Calculated properties

According to r2SCAN+rVV10, the reaction Ru(tmm)(CO)3 → C7H5O3Ru* + H* (by C-H scission; Ru(tmm)(CO)3 = tricarbonyl(trimethylenemethane)ruthenium) at a full inhibitor layer of trimethylamine (bound by NMe3 → C3H8N* + ½ H2; 3.2 per nm²) on bare Ru(0001) slab (1.57 nm² supercell) has a reacting C-H distance at the transition state of 1.53 angstrom, a reacting H-Ru distance at the transition state of 1.64 angstrom and a reacting C-Ru distance at the transition state of 2.09 angstrom.